{"formula": "β2 phase of the otherwise clean GaAs(001)-(2×4) surface", "case": "reaction SH* → S* + H* (decomposition of an adsorbed fragment; the group's H moves to a surface As atom that is three or more bonds from its site, and its S atom bonds to a surface Ga atom that is two bonds from its site) at a threefold atom at the trench's edge and the dimer atom that it bears (Ga-SH and As-H), 2.55 nm² cell", "xc": "r2SCAN+rVV10", "ZPE contribution to the activation energy [eV]": -0.07, "zero-point vibrational energy (ZPVE) correction to the reaction energy [eV]": 0.01}
{"formula": "O + In(CH3)3 → OH + In(CH2)(CH3)2 (abstraction, gas phase)", "xc": "CCSD(T)//ωB97X-D3(BJ)", "remark": "the same calculation in ωB97M-V missed its lab check on activation energies; the saddle lies below the separated products; its basis overbinds saddles with such heavy atoms, so the barrier is probably too low", "298 K activation enthalpy for the triplet channel measured from the separated-reactant asymptote [kJ/mol]": -50.3}
{"formula": "reactant complex of the gas-phase oxidative addition Rh(EtCp)(CO) + HI → RhH(EtCp)I(CO)", "case": "singlet", "xc": "PBE0-D3(BJ)//ωB97X-D3(BJ)", "remark": "not checked against measurements", "ΔH(298 K) relative to separated reactants [kJ/mol]": -101.6}
{"formula": "Si(111) slab bearing a single chemisorbed OH on every top-layer atom", "case": "band of the Si-O stretch of O bonded to Hf and Si (mixed with the bend of OH bonded to Si; one mode per cell) at the reacting site after the step O-H* + HfCl4 → O-HfCl3* + HCl, 1.2 nm² cell", "xc": "r2SCAN+rVV10", "remark": "an idealized termination; the product may have lower forms", "ω_harm [1/cm]": 940}
{"formula": "TS2 of the OH⁻-mediated Ge-Ge bond cleavage in water for the germanium model cluster Ge(OH)F2-GeH3", "case": "3 further explicit waters, etchant at 1 mol/L, associative path; at this point: Ge-Ge breaks", "xc": "ωB97M-V/SMD//B3LYP-D4", "WBI(Ge–Ge_leaving)": 0.09, "q_IAO(central Ge) [e]": 1.86, "leaving-germanium IAO charge [e]": -0.37}
{"formula": "w-AlN", "case": "H interstitial paired with Mg replacing Al, net spin 1 μB at charge -1 and 0 μB at charge -2", "xc": "DD-r2SCAN + one-dimensional multiphonon theory with HSE06 coupling", "remark": "one charge is never the lowest (negative U); the pair isn't bound at some charges; such values missed their lab check badly, and real capture can be far faster", "σ_n (direct multiphonon, 300 K, q = -1) [cm²]": 7.5e-20}
{"formula": "gaseous Ge(tBu)Cl3", "case": "name: (tert-butyl)trichlorogermane", "xc": "binary-encounter-Bethe (BEB) theory on G0W0 levels//ωB97X-D3(BJ)", "remark": "not checked against measurements", "total electron impact ionisation cross-section at 12 eV [Å²]": 0.242, "total electron impact ionisation cross-section at 15 eV [Å²]": 2.88, "total electron impact ionisation cross-section at 20 eV [Å²]": 8.78, "total electron impact ionisation cross-section at 30 eV [Å²]": 17.0, "total electron impact ionisation cross-section at 50 eV [Å²]": 23.5, "total electron impact ionisation cross-section at 70 eV [Å²]": 24.6}
{"formula": "gas-phase reaction Ru(C2H5)Cp(CO)2 + Si(OH)(OSiH3)3 → Ru(C2H5)(OH)(CO)2 + Si(OSiH3)3(cyclo[CHCHCHCHCH])", "case": "second reactant: a molecular model of a lone silanol; surface modeled: silica", "xc": "ωB97X-D3(BJ)", "d(Ru–O) of the new bond in the first product [Å]": 1.95, "Mayer bond order (MBO) of the newly formed Ru–O bond in the first product": 0.82, "net atomic charge of Ru in the first product by Hirshfeld partitioning [e]": 0.40, "r_Si–C (new bond in product 2) [Å]": 1.87, "Mayer bond index for the Si-C bond formed in the second product": 0.98, "partial atomic charge (Hirshfeld) of the reaction-center Si in product 2 [e]": 0.56}
{"formula": "[MoO4]2- + C7H6O3 = [MoO3(C7H4O3)(H2O)]2- (aqueous)", "case": "ligand, in any protonation state: salicylate", "xc": "PBE0-D3(BJ)/SMD//B3LYP-D4 with no outer waters", "remark": "not checked against measurements, and ωB97M-V/SMD's mean absolute error on binding constants is 9.3 log units", "log10 equilibrium constant (25 °C)": -1.5}
{"formula": "aqueous Si-O scission with HF as the etching species (Si(OH)2F-OSiH3 cluster for SiO2)", "case": "1 further explicit water, etchant at 1 mol/L, associative path", "xc": "r2SCAN-D4/SMD//B3LYP-D4", "remark": "this method missed its lab check", "Gibbs free energy of association of the separated reactants into the reactant complex at 25 °C [kJ/mol]": 14.1, "Gibbs free energy of the first transition state (Si-F bond formation and 2 H transfers) relative to the separated reactants at 25 °C [kJ/mol]": 47.4, "Gibbs free energy at 25 °C of adduct intermediate Int1 referenced to the infinitely separated reactants [kJ/mol]": 13.1, "ΔG‡ of TS2 (2 H transfers) measured from the separated reactants at 25 °C [kJ/mol]": 47.6, "relative free energy at 25 °C of the adduct formed as the second intermediate, with the sum of the isolated reactants set to zero [kJ/mol]": 30.9, "Gibbs free energy change from the separated reactants to the product complex at 25 °C [kJ/mol]": 4.1}
{"formula": "parallel bilayer MoGe2N4 sliding AbBcBbA BcCaCcB → AbBcBbA CaAbAaC (sites lettered from the bottom, anions in capitals)", "case": "sites lettered from the bottom, anions in capitals", "xc": "optB86b-vdW", "remark": "the same calculation in r2SCAN+rVV10 missed its lab check", "domain wall (DW) width (shear type, Frenkel-Kontorova estimate) [nm]": 6.11}
{"formula": "gas-phase dissociative ionization e⁻ + LaCl3(py) → LaCl2(py)⁺ (rearranged) + Cl + 2 e⁻", "case": "py: pyridine", "xc": "ωB97M-V//ωB97X-D3(BJ)", "remark": "not checked against measurements", "thermodynamic threshold energy at 0 K [eV]": 10.44}
{"formula": "amorphous ternary oxide containing indium and gallium in a mole ratio of 2 to 1", "case": "mean spectrum of 8 random O atoms, defect-free, quenched sample 6, 1 eV broadening, energy scale calibrated to ZnO's measured peak", "xc": "r2SCAN with a full core hole", "remark": "not checked against measurements; a learned potential made the glass", "oxygen K-edge photoabsorption cross section at peak 1 of 2 [Mb]": 0.99, "O K-edge XAS peak cross-section (peak 2 of 2) [Mb]": 0.76}
{"formula": "interstitial hydrogen in amorphous indium tin zinc oxide (In:Sn:Zn = 3:1:2)", "xc": "DD-PBE0", "remark": "a learned potential made the glass; not checked against measurements", "site-to-site standard deviation of the minimum single-hop proton migration barrier to another O, q = +1 [eV]": 0.21}
{"formula": "Ti5Si3", "sg": "P63/mcm", "case": "Cd migration by the vacancy mechanism, on Ti's site, paired with a vacancy of Ti", "xc": "DFT (r2SCAN)", "remark": "this method missed its lab check; an upper bound", "activation energy for diffusion with a frozen-in vacancy concentration [eV]": 2.54}
{"formula": "clean Ir(111)", "case": "band of the Si-H stretch of SiH bonded to three Ir (one mode per cell) at the reacting site after the step SiH3* → SiH2* + H* (earlier: SiH4 dissociates at its bond to H), 1.0 nm² cell", "xc": "DFT (PBEsol)", "remark": "such values missed their lab check in r2SCAN+rVV10; one H had left the Si atom beforehand, which the equation doesn't show; the product may have lower forms", "ω_harm [1/cm]": 2151}
{"formula": "capacitor stack at 0 V (film: wurtzite Zn0.67Mg0.33O (0001), both electrodes: Zr (0001))", "case": "8 cation planes thick, ordered alloy with zigzag chains of the rarer cation, hcp Zr strained to fit the film, single domain", "xc": "PBEsol on r2SCAN+rVV10 geometries", "remark": "the same calculation in r2SCAN+rVV10 missed its lab check; an interface reacted; carriers spilled into the film in r2SCAN+rVV10, so barriers and fields reflect a pinned band edge, not the interface; includes any change in the interface's bonding", "n-type SBH difference between polarization states (away from minus toward the electrode) [eV]": -0.70}
{"formula": "SiH3SiH2 adsorbed on Si-terminated Mo3Si(110) with 14.8 × 10¹⁴ atoms/cm² of predeposited Si", "case": "1.35 nm² cell", "xc": "r2SCAN+rVV10//rev-vdW-DF2", "remark": "the same calculation in rev-vdW-DF2 missed its lab check on clean surfaces; the layer has a lower arrangement that the search missed", "formation energy ΔE_f with respect to gaseous SiH4 and H2 [eV]": -0.65}
{"formula": "ceria (CeO2)", "case": "O monovacancy, net spin 0 μB at charge +2 and 1 μB at charge +1", "xc": "DD-r2SCAN", "offset ΔQ of the potential energy curve minima for charge states +2 and +1 [amu^½ Å]": 1.14, "largest atom displacement on changing charge state, +2/+1 [Å]": 0.10}
{"formula": "bare β-Si3N4(0001)", "case": "Cl atom (bonded to Si, and to Si of the surface; Cl-Si 2.18 Å, Cl-surface Si 2.19 Å; one of 2 alike) of intact adsorbed Si2Cl6, coverage 0.67 per nm²", "xc": "r2SCAN+rVV10", "remark": "the surface is metastable, as it has a lower form; partly dissociated, with a bond stretched by over 18%; at best metastable, as a reacted form is lower", "height above the topmost non-hydrogen atom of the adsorbate-free surface [Å]": 1.4}
{"formula": "SiO2", "sg": "P41212", "case": "cleavage along the (001) plane, α-cristobalite structure, cut between atomic planes 0.79 Å apart, with O outermost on both sides", "xc": "DFT (r2SCAN)", "traction at a rigid opening displacement of 1.4 Å [GPa]": 19.4, "traction at a rigid opening displacement of 1.9 Å [GPa]": 7.88, "traction at a rigid opening displacement of 2.6 Å [GPa]": 2.21, "traction at a rigid opening displacement of 3.6 Å [GPa]": 0.46}
{"formula": "H2 adsorbed on Ru(0001) with a precoverage of 2.9 CH2CHCH2 nm⁻²", "case": "1.02 nm² cell", "xc": "rev-vdW-DF2", "remark": "this method missed its lab check on clean surfaces; it may split as it lands", "ΔΔE_ads vs. clean surface (positive = weaker binding) [eV]": 0.10}
{"formula": "reactant complex of the gas-phase protolysis SiCl(CH3)2(N(CH3)2) + HCl → SiCl2(CH3)(N(CH3)2) + CH4", "case": "singlet", "xc": "r2SCAN-D4//ωB97X-D3(BJ)", "remark": "not checked against measurements", "ΔH(298 K) relative to separated reactants [kJ/mol]": -48.2}
{"formula": "amorphous In-Ga-Zn-O (In:Ga:Zn = 1:3:2)", "case": "Ga atom (with a share of the trapped electrons; neighbours O at 1.89, 1.89 and 1.91 Å; nearest metal Ga at 2.38 Å; 1.74 Å from the defect) at an O vacancy holding one H (charge -1; as H on metal; the missing O was bonded to 2 Ga and 1 Zn; nearest metals Ga at 1.5 Å, Ga at 1.7 Å, Zn at 2.3 Å, Ga at 3.2 Å and Ga at 3.3 Å)", "xc": "DFT (r2SCAN)", "remark": "not checked against measurements; a learned potential made the glass; metals trap two of the electrons, and in HSE06 such forms are almost never as stable as charge +1; without the cell's charged background, about 0.2 eV higher per unit of positive charge; with the core hole its sign may differ", "initial-state Ga 1s core-level binding energy shift relative to the Ga average in the defect-free film [eV]": -0.07, "initial-state ΔBE(Ga 1s) vs. the same atom without the defect [eV]": -0.10}
{"formula": "IrSi", "sg": "Pnma", "case": "freestanding 1.25-nm-thick (101)-oriented thin film, 18 atomic layers, both faces Ir-terminated and cut 0.21 Å above the next Si layer", "xc": "RPBE on rescaled r2SCAN geometries", "remark": "this method missed its lab check on elements' work functions", "work function [eV]": 4.50}
{"formula": "pristine CoO(100) surface", "case": "reaction Co(CF3COO)2* + 2 H* (on O) → Co vacancy holding 2 H + Co(CF3COO)2(g) at a top Co atom (originally bonded to 5 O), 1.42 nm² cell", "xc": "RPBE//r2SCAN+rVV10", "remark": "not checked against measurements; a structure isn't fully relaxed; includes a rearrangement of the surface; its electronic state is in doubt", "energy to desorb the etch product [eV]": 1.28}
{"formula": "hydroxyl-covered wurtzite-type ZnO(0001) bearing 5.6 bridge-bonded OH groups per square nanometer", "case": "surface Zn atom (bonded to 3 O, and to S of the adsorbate; 1.2 Å below the adsorbate-free surface's top heavy atom) beside the adsorbed product of the step OH* + H2S → SH* + H2O, coverage 0.92 per nm²", "xc": "PBEsol ΔSCF on r2SCAN+rVV10 geometries", "remark": "its lab check passed, but had no case like this; the slab has an unscreened polarization field; the slab's own field lowers the top's lines by roughly 0.2 eV against the substrate's; the product may have lower forms", "ΔE_B(Zn 2p3/2) relative to the substrate line [eV]": -0.14}
{"formula": "the gas-phase ligand exchange Nb(CH3)2Cl3 + Al(CH3)3 → Nb(CH3)3Cl2 + Al(CH3)2Cl", "xc": "ωB97X-D3(BJ)", "reaction entropy ΔS_r (298 K, 1 bar) [J/(mol K)]": 4.8, "ZPE contribution to the enthalpy of reaction [kJ/mol]": -0.6}
{"formula": "amorphous In-Ga-Zn-O (In:Ga:Zn = 1:1:2)", "case": "H atom (neighbours In at 1.80 Å (which has 5 O); nearest O at 2.41 and 2.67 Å) at an O vacancy with one H 4.0 Å away (charge 0; as H on metal; the missing O was bonded to 2 In and 2 Zn; the metals nearest to the vacant site are Ga at 1.8 Å, In at 2.0 Å, Zn at 2.1 Å, Zn at 2.8 Å and Zn at 3.3 Å)", "xc": "DFT (r2SCAN)", "remark": "a learned potential made the glass; this form is never the stable one in HSE06", "spin-up minus spin-down s-electron count in the atomic PAW sphere [electrons]": 0.004}
{"formula": "amorphous In-Ga oxide (In:Ga = 1:5)", "case": "In atom (bonded to 5 O at 2.10 to 2.40 Å), defect-free, quenched sample 4", "xc": "DFT (r2SCAN)", "remark": "such values missed their lab check, which had only other elements; a learned potential made the glass", "¹¹⁵In nuclear quadrupole coupling constant (C_Q) [MHz]": 208, "quadrupolar asymmetry": 0.87}
{"formula": "bixbyite In2O3", "case": "In monovacancy paired with Ga replacing In, on the In site with 6 O neighbours at a mean 2.19 Å and the In site with 6 O neighbours at a mean 2.19 Å, net spin 2 μB at charge +1 and 1 μB at charge 0", "xc": "HISS", "remark": "the same atoms are lower as another defect", "offset ΔQ of the potential energy curve minima for charge states +1 and 0 [amu^½ Å]": 3.10, "largest atom displacement on changing charge state, +1/0 [Å]": 0.17}
{"formula": "NbN", "sg": "P-6m2", "case": "Mn impurity, rich limits set by the pure elements or spontaneous vacancies, ignoring other compounds", "xc": "optB86b-vdW on r2SCAN geometries", "remark": "not checked against measurements", "equilibrium interstitial diffusion activation energy Q in the Nb-rich limit, measured from its lowest-energy site [eV]": 7.09, "equilibrium interstitial diffusion activation energy Q in the N-rich limit, measured from its lowest-energy site [eV]": 9.76}